Calculated properties

| crystal | system | functional | remark | result |
|---|---|---|---|---|
| cyclo[C(CH2CH3)CH2CH2CH2CH2CH] surface species on ruthenium (0001) | - | rev-vdW-DF2 | this method missed its lab check | surface binding energy of the adsorbate, Eb (negative if bound) -1.55 eV; E_f (vs. CH4(g), H2(g)) 4.79 eV |
| CH4/NiSi(111) with mixed Ni/Si termination | - | optB88-vdW//rev-vdW-DF2 | the same calculation in rev-vdW-DF2 missed its lab check | surface binding energy of the adsorbate, Eb (negative if bound) -0.20 eV |
| SiH(NMe2)3 adsorbed on fluorinated monoclinic HfO2(-111), with 18.3 F per nm² | molecular adsorption, coverage 0.76 nm⁻² | rev-vdW-DF2//r²SCAN+rVV10 | not checked against measurements; the surface is metastable, as it has a lower form; a bond of the surface opens | adsorption energy, negative when adsorption is favourable -1.67 eV |
| TiI3 adsorbate on a Si/Ti-terminated (131) slab of C54-type TiSi2 (bulk axes a < b < c) | - | RPBE//rev-vdW-DF2 | the same calculation in rev-vdW-DF2 missed its lab check | surface binding energy of the adsorbate, Eb (negative if bound) -2.96 eV; formation energy with Ti(s), HI(g) and H2(g) as reference states -5.55 eV |
| SiCl2F2 on the Si-terminated (111) surface of CoSi2 | - | optB88-vdW//rev-vdW-DF2 | the same calculation in rev-vdW-DF2 missed its lab check | surface binding energy of the adsorbate, Eb (negative if bound) -0.42 eV; formation energy referenced to gas-phase HF, SiH4, HCl and H2 -4.70 eV |
| hydrogen adatom on silicon (111) whose top-layer atoms each carry one fluorine atom | adsorbate surface density 0.87 × 10¹⁸ m⁻² | rev-vdW-DF2//r²SCAN+rVV10 | not checked against measurements; an idealized termination; a bond of the surface opens | adsorption energy, negative when adsorption is favourable -1.08 eV; E_ads (vs. ½ H2) 1.35 eV |
| MoO2Cl(ads) on Si-terminated MoSi2(112), tetragonal phase | - | optB88-vdW//rev-vdW-DF2 | the same calculation in rev-vdW-DF2 missed its lab check; the surface itself rearranges | surface binding energy of the adsorbate, Eb (negative if bound) -4.75 eV; ΔE_form (ref. Mo(s), HCl(g), H2O(g), H2(g)) -3.29 eV |
| AlMe3 adsorbed on amorphous SiO2 with 4.1 F per nm² | molecular adsorption, coverage 0.69 nm⁻² | RPBE-D3//r²SCAN+rVV10 | not checked against measurements; one small patch, and a learned potential made the glass; counts from the monomer, though the vapour can be largely dimers; the surface is metastable, as it has a lower form; at best metastable, as a reacted form is lower in r2SCAN+rVV10 | adsorption energy, negative when adsorption is favourable -0.43 eV |
| NO on the Al-terminated (100) surface of RuAl | - | optB88-vdW//rev-vdW-DF2 | the same calculation in rev-vdW-DF2 missed its lab check | surface binding energy of the adsorbate, Eb (negative if bound) -3.39 eV; E_f [NH3(g)/H2O(g)/H2(g) reference] 0.71 eV |
| CF2O adsorbed on W(110) | - | r²SCAN+rVV10//rev-vdW-DF2 | the same calculation in rev-vdW-DF2 missed its lab check; some starts fell apart, so it may be short-lived | surface binding energy of the adsorbate, Eb (negative if bound) -1.62 eV; formation energy referenced to gas-phase H2O, CH4, HF and H2 1.39 eV |
| Sn(NMe2)4 adsorbed on bare Rh(111) | molecular adsorption, coverage 1.01 nm⁻² | vdW-DF2 | the same calculation in r2SCAN+rVV10 missed its lab check; partly dissociated, with a bond stretched by over 18%; at best metastable, as a reacted form is lower in r2SCAN+rVV10 | adsorption energy, negative when adsorption is favourable -2.79 eV |
| Pt(MeCp)Me3 adsorbed on hydroxylated hexagonal La2O3(0001), with 10.0 OH per nm² | molecular adsorption, coverage 0.83 nm⁻² | RPBE-D3//r²SCAN+rVV10 | not checked against measurements; one of several forms of this termination; the surface is metastable, as it has a lower form | adsorption energy, negative when adsorption is favourable -0.93 eV |
| oxygen adatom on germanium (110) whose top-layer atoms each carry one hydrogen atom | adsorbate surface density 0.74 × 10¹⁸ m⁻² | ωB97M-V//r²SCAN+rVV10 | not checked against measurements; at best metastable, as a reacted form is lower in r2SCAN+rVV10; a bond of the surface opens | adsorption energy, negative when adsorption is favourable -4.79 eV; E_ads (vs. ½ O2) -2.12 eV |
| HfCp(NMe2)3 adsorbed on AlN(0001), with NH2 on three in four of the top Al atoms and NH3 on the rest | molecular adsorption, coverage 1.00 nm⁻² | r²SCAN+rVV10 | not checked against measurements; the slab has an unscreened polarization field | adsorption energy, negative when adsorption is favourable -0.80 eV |
| NH2 on hydroxyl-covered β-Ga2O3(010), terminal OH density 5.8 nm⁻², bridging OH density 5.8 nm⁻² | molecular adsorption, coverage 0.73 nm⁻² | ωB97M-V//r²SCAN+rVV10 | not checked against measurements | adsorption energy, negative when adsorption is favourable -0.83 eV |
| H2O2 on OH-terminated 4H-SiC(0001), all top-layer Si dangling bonds capped by OH | molecular adsorption, coverage 1.02 nm⁻² | HSE06-D3//r²SCAN+rVV10 | not checked against measurements; an idealized termination | adsorption energy, negative when adsorption is favourable -0.50 eV |
| SiMe3F adsorbed on bare TiN(100) | molecular adsorption, coverage 0.86 nm⁻² | vdW-DF2 | the same calculation in r2SCAN+rVV10 missed its lab check | adsorption energy, negative when adsorption is favourable -0.59 eV |
| BuSH adsorbed on bare RuO2(110) | coverage 0.85 per nm², intact | r²SCAN+rVV10 | this method missed its lab check; the slab's magnetism is unchecked; the slab's magnetism is probably much exaggerated; at best metastable, as a reacted form is lower in r2SCAN+rVV10 | adsorption energy, negative when adsorption is favourable -2.28 eV |
| adsorbed NbCl5 on hydroxylated anatase-TiO2(001), 4.7 terminal OH/nm² | molecular adsorption, coverage 0.78 nm⁻² | r²SCAN+rVV10 | not checked against measurements; the real surface's reconstruction is left out | adsorption energy, negative when adsorption is favourable -1.43 eV |
| XeF2 adsorbed on hydroxylated rutile SnO2(110), with 4.7 terminal OH and 4.7 bridging OH per nm² | coverage 0.78 per nm², intact | ωB97M-V//r²SCAN+rVV10 | not checked against measurements; depends on the slab's thickness | adsorption energy, negative when adsorption is favourable -0.46 eV |
| hexafluorobutadiene adsorbed on a free sheet of graphene | molecular adsorption, coverage 0.77 nm⁻² | rev-vdW-DF2//r²SCAN+rVV10 | not checked against measurements | adsorption energy, negative when adsorption is favourable -0.40 eV |
| atomic I adsorbed on Al/Ni-terminated NiAl(110) precovered with 10.7 O per nm² | 0.94 nm² cell | RPBE//rev-vdW-DF2 | the same calculation in rev-vdW-DF2 missed its lab check on clean surfaces; the surface itself rearranges | surface binding energy of the adsorbate, Eb (negative if bound) -1.64 eV; ΔE_ads relative to the clean surface (positive = weaker adsorption) 0.50 eV |
| NF3 adsorbed on a β-Si3N4(0001) surface terminated with 6.0 OH nm⁻² and 6.0 NH nm⁻² | molecular adsorption, coverage 0.67 nm⁻² | RPBE-D3//r²SCAN+rVV10 | not checked against measurements; the surface is metastable, as it has a lower form | adsorption energy, negative when adsorption is favourable -0.12 eV |
| TiCp(NMe2)3 adsorbed on bare Cu(111) | molecular adsorption, coverage 0.67 nm⁻² | r²SCAN+rVV10 | this method missed its lab check | adsorption energy, negative when adsorption is favourable -1.20 eV |